DFT results

1. DyTlSeTe (R3m): MACE-MPA-0 (machine-learned potential) bulk modulus 32 GPa